{"compound": "Y₃MnAl₃SiGe", "space_group": "P-6", "method": "DFT (LDA)", "density of states within about 0.4 eV of the Fermi level [states/eV per atom]": 0.536, "spin polarisation near the Fermi level [%]": -47.43, "largest spin moment on one atom [μB]": 1.632, "magnetocrystalline anisotropy (positive for an easy axis) [meV/atom]": -0.032, "magnetocrystalline anisotropy per volume (positive for an easy axis) [MJ/m³]": -0.279, "orbital moment of the most magnetic element [μB]": 0.041}
{"compound": "SrScIn", "space_group": "P4/nmm", "system": "(100) surface, 12.3 Å film", "method": "DFT (LDA)", "remark": "doubtful: it includes the strain energy of another functional's geometry", "surface energy [J/m2]": 1.03}
{"compound": "Cu5Zn4Sn", "space_group": "P4/mmm", "method": "hybrid DFT (HSE06)", "calculated band gap [eV]": 0.00}
{"compound": "W3MoCr2", "space_group": "P4/mmm", "system": "(101) surface, 5.8 Å film", "method": "DFT-PBEsol", "calculated band gap [eV]": 0.00}
{"compound": "MgLiCuSiSTe3", "space_group": "P1", "method": "PBE0", "volume [Å³/atom]": 26.2}
{"compound": "scandium zirconium nitride (Sc₅ZrN₆)", "space_group": "C2/m", "method": "MACE-MPA-0 (machine-learned potential)", "bulk modulus [GPa]": 205}
{"compound": "Cs₄Ga₂H₈ClF", "space_group": "I4/mmm", "method": "hybrid DFT (HSE06)", "energy of mixing from Cs2GaH4F and Cs2GaH4Cl in the P4/mmm structure [meV/atom]": -8.066}
{"compound": "Co5Pt3Pd2", "space_group": "P4/mmm", "system": "Au substituting for Co (next to 4 Co, 4 Pd and 4 Pt), 20% Au", "method": "DFT (LDA)", "density of states within about 0.4 eV of the Fermi level [states/eV per atom]": 1.202, "spin polarisation near the Fermi level [%]": -56.56, "net spin moment of the cell [μB]": 9.018, "largest spin moment on one atom [μB]": 1.890}